Within r2SCAN, the (1 0 0) face of Pd4AuSn (No. 12) (4.2 Å thick layer) is found to have a mean nearest-neighbor separation of 2.693 angstrom, a vertical distance between the film's topmost and bottommost nuclei of 2.648 angstrom and a shortest interatomic distance of 2.648 angstrom.
Within HSE06, the (11-20) surface of ZnAl4As4Se (R3m) (8.0 Å film) is found to have an electron affinity of 3.93 eV.
Within MACE-MPA-0 (machine-learned potential), the point defect I_S (site 1 of 2) in ordered GeS0.25Se0.75 (No. 6) (1-in-4 replacement) (remark: doubtful: it includes the strain energy of another functional's geometry) is found to have a substitutional energy of 0.59 eV.
Within MS-B86bl, MgIrZn (I4mm) is found to have a DOS near EF (about ±0.2 eV) of 0.253 states/eV per atom and an average Fermi velocity of 7.536 10⁵ m/s.
Within PBEsol, the (100) surface of GaAlN2 (Pca21) (10.9 Å film) is found to have an ionization potential of 5.73 eV.
Within r2SCAN, the (11-20) surface of CdHg2ZnS4 (P3m1) (8.1 Å film) is found to have an ionization potential of 6.09 eV.
ordered Ga0.4Al0.6N (No. 44) was studied in PBEsol+D3 (remark: doubtful: it includes the strain energy of another functional's geometry), where its E_form equals -1.33 eV/atom.
Within r2SCAN, the point defect V_Mg^{0} in ordered Mg0.25Cd0.25Zn0.5O (No. 82) (32 atoms per supercell) is found to have a total magnetic moment per cell of 2 μB and a maximum local spin moment of 0.404 μB.
Within PBEsol, In5NP2As2 (No. 8) is found to have an E_form of -0.09 eV/atom.
Within HSE06, the (0 0 1) face of Sc5TiIn6 (No. 71) (19.9 Å thick layer) is found to have a net spin moment of 0.26 μB/atom.
The (100) surface of Li2PbGeSe4 (I-42m) (3.4 Å film) was studied in optB86b-vdW, where its calculated minimum vertical band gap equals 1.902 eV.
Within PBEsol, CdAtCl (No. 5) (remark: doubtful) is found to have a directional harmonic mean hole mass ⟨1/mh*⟩⁻¹ of 1.420 m₀.
The point defect Sn_Se^{0} in AgSn2TeSe3 (No. 166) (supercell size: 28 atoms, reference: pure elements) was studied in LDA (remark: doubtful: it includes the strain energy of another functional's geometry), where its defect formation enthalpy ΔHf equals 0.92 eV.
The (1 1 0) face of MoCu (No. 123) (9.0 Å thick layer) was studied in SCAN+rVV10, where its DOS near EF (about ±0.2 eV) equals 1.157 states/eV per atom.
The point defect Ta_Nb^{0} in TiTaNb (No. 156) (supercell size: 27 atoms, reference: pure elements) was studied in SevenNet-0 (machine-learned potential), where its defect formation enthalpy ΔHf equals -0.01 eV.
Within HSEsol+SOC, BaHOBr (Pnma) is found to have a calculated minimum vertical band gap of 5.454 eV.